cubic copper (Cu) (Fm-3m), Ar_i migration, at rest Ar takes a site of Cu and pushes that atom out
functional: PBEsol + harmonic transition-state theory on rescaled r²SCAN geometries and vibrations
remark: not checked against measurements; the small cell strains the interstitial, raising its energy; the small cell strains the saddle, raising its energy; most of the impurity would be trapped at vacancies, so a measured diffusivity would be lower; reaching this path from the most stable site may cost more
log₁₀ D (D in m²/s) at 100 °C: -12.0
log₁₀ D (D in m²/s) at 400 °C: -10.2
log₁₀ D (D in m²/s) at 800 °C: -9.2
diffusion activation energy Q (from the slope of the Arrhenius plot at 400 °C): 0.32 eV
common logarithm of the diffusion frequency factor D₀ in m²/s at 400 °C: -7.8

Ni2Al3 (P-3m1), C migration by the interstitial mechanism, in the fastest direction, within the (001) plane
functional: r²SCAN + harmonic transition-state theory
remark: not checked against measurements
log₁₀ D (D in m²/s) at 100 °C: -13.4
log₁₀ D (D in m²/s) at 400 °C: -10.3
log₁₀ D (D in m²/s) at 800 °C: -8.8
diffusion activation energy Q (from the slope of the Arrhenius plot at 400 °C): 0.52 eV
common logarithm of the diffusion frequency factor D₀ in m²/s at 400 °C: -6.4

cubic rhodium (Rh) (Fm-3m), F_i migration
functional: r²SCAN + harmonic transition-state theory
remark: not checked against measurements; most of the impurity would be trapped at vacancies, so a measured diffusivity would be lower
log₁₀ D (D in m²/s) at 100 °C: -20.5
log₁₀ D (D in m²/s) at 400 °C: -14.4
log₁₀ D (D in m²/s) at 800 °C: -11.6
diffusion activation energy Q (from the slope of the Arrhenius plot at 400 °C): 1.02 eV
common logarithm of the diffusion frequency factor D₀ in m²/s at 400 °C: -6.8

tetragonal Ru2Al3 (I4/mmm), Cl_i migration, in the slowest direction, along [001]
functional: r²SCAN+rVV10 + harmonic transition-state theory on rescaled r²SCAN geometries and vibrations
remark: not checked against measurements; most of the impurity would be trapped at vacancies, so a measured diffusivity would be lower; reaching this path from the most stable site may cost more
log₁₀ D (D in m²/s) at 100 °C: -45.5
log₁₀ D (D in m²/s) at 400 °C: -27.7
log₁₀ D (D in m²/s) at 800 °C: -19.5
diffusion activation energy Q (from the slope of the Arrhenius plot at 400 °C): 2.94 eV
common logarithm of the diffusion frequency factor D₀ in m²/s at 400 °C: -5.7

hexagonal molybdenum monocarbide (MoC) (P-6m2), H_i migration, no tunneling, in the slowest direction, within the (001) plane
functional: r²SCAN + harmonic transition-state theory
remark: not checked against measurements; the barrier along one axis is at rougher settings; one hop wasn't confirmed by a DFT saddle, so a barrier may be higher
log₁₀ D (D in m²/s) at 100 °C: -22.1
log₁₀ D (D in m²/s) at 400 °C: -14.9
log₁₀ D (D in m²/s) at 800 °C: -11.5
diffusion activation energy Q (from the slope of the Arrhenius plot at 400 °C): 1.20 eV
common logarithm of the diffusion frequency factor D₀ in m²/s at 400 °C: -5.8

V (Im-3m), C migration by the interstitial mechanism
functional: r²SCAN+rVV10 + harmonic transition-state theory on rescaled r²SCAN geometries and vibrations
remark: the same calculation in r2SCAN missed its lab check on diffusivities; run without spin, though r2SCAN would give the crystal moments
log₁₀ D (D in m²/s) at 100 °C: -21.8
log₁₀ D (D in m²/s) at 400 °C: -15.0
log₁₀ D (D in m²/s) at 800 °C: -11.9
diffusion activation energy Q (from the slope of the Arrhenius plot at 400 °C): 1.12 eV
common logarithm of the diffusion frequency factor D₀ in m²/s at 400 °C: -6.6

hexagonal palladium silicide (Pd2Si) (P-62m), H_i migration, no tunneling, in the slowest direction, along [001]
functional: r²SCAN+rVV10 + harmonic transition-state theory on rescaled r²SCAN geometries and vibrations
remark: not checked against measurements
log₁₀ D (D in m²/s) at 100 °C: -13.1
log₁₀ D (D in m²/s) at 400 °C: -10.3
log₁₀ D (D in m²/s) at 800 °C: -9.1
diffusion activation energy Q (from the slope of the Arrhenius plot at 400 °C): 0.45 eV
common logarithm of the diffusion frequency factor D₀ in m²/s at 400 °C: -6.9

Zr (P63/mmc), O migration by the interstitial mechanism, in the fastest direction, nearly isotropic
functional: r²SCAN + harmonic transition-state theory
remark: this method missed its lab check on diffusivities
log₁₀ D (D in m²/s) at 100 °C: -33.6
log₁₀ D (D in m²/s) at 400 °C: -21.3
log₁₀ D (D in m²/s) at 800 °C: -15.7
diffusion activation energy Q (from the slope of the Arrhenius plot at 400 °C): 2.03 eV
common logarithm of the diffusion frequency factor D₀ in m²/s at 400 °C: -6.1